PBEsol (partly with r²SCAN force constants) + T-matrix and Boltzmann transport run on 4H-carborundum, iridium dopant on a carbon site (Ir_{C}), 4H crystal with 1E20 cm-3 defects of charge -1, Ir sitting off the k-type C lattice site, carrier-phonon scattering omitted (remark: the same calculation in r2SCAN missed its lab check on dopants that give free carriers; the defect's scattering is probably a little low; from a small supercell, whose images affect the defect strongly) finished: average rate of phonon scattering by defects at 2 THz = 8.7 ns⁻¹, average rate of phonon scattering by defects at 3 THz = 420 ns⁻¹, average rate of phonon scattering by defects at 4 THz = 340 ns⁻¹, average rate of phonon scattering by defects at 6 THz = 90 ns⁻¹, average rate of phonon scattering by defects at 8 THz = 120 ns⁻¹, average rate of phonon scattering by defects at 12 THz = 130 ns⁻¹
HSE06 (partly with r²SCAN force constants) + T-matrix and Boltzmann transport run on ZnInGaO4 (R3m), Na on Zn's site, ordered model, charge -1, no free-carrier scattering, 1e20 defects/cm³ (remark: the same calculation in r2SCAN missed its lab check on dopants that give free carriers; the defect's scattering is probably a little low; the change in the bonds probably reaches beyond the atoms calculated; the real, disordered material conducts heat much less well) finished: average rate of phonon scattering by defects at 0.5 THz = 0.015 ns⁻¹, average rate of phonon scattering by defects at 1 THz = 0.22 ns⁻¹, average rate of phonon scattering by defects at 1.5 THz = 1.4 ns⁻¹
r²SCAN + T-matrix and Boltzmann transport run on aluminium nitride, platinum dopant on an aluminum site (Pt_{Al}), q = +1, S = 2/2, without phonon–carrier scattering, n_def = 1×10²⁰ cm⁻³ (remark: this method missed its lab check on dopants that give free carriers; the defect's scattering is probably a little low; leaves out scattering by the defect's spin or reorientation) finished: average rate of phonon scattering by defects at 2 THz = 110 ns⁻¹, average rate of phonon scattering by defects at 3 THz = 100 ns⁻¹, average rate of phonon scattering by defects at 4 THz = 48 ns⁻¹, average rate of phonon scattering by defects at 6 THz = 71 ns⁻¹, average rate of phonon scattering by defects at 8 THz = 100 ns⁻¹, average rate of phonon scattering by defects at 12 THz = 120 ns⁻¹
r²SCAN + T-matrix and Boltzmann transport run on bixbyite diindium trioxide, gadolinium dopant on an indium site (Gd_{In}), In(C2) site, charge q = 0, n_def = 1e20 cm⁻³ (remark: this method missed its lab check) finished: average rate of phonon scattering by defects at 0.5 THz = 0.0068 ns⁻¹, average rate of phonon scattering by defects at 1 THz = 0.12 ns⁻¹, average rate of phonon scattering by defects at 1.5 THz = 0.86 ns⁻¹, average rate of phonon scattering by defects at 2 THz = 4.9 ns⁻¹, average rate of phonon scattering by defects at 3 THz = 29 ns⁻¹, average rate of phonon scattering by defects at 4 THz = 25 ns⁻¹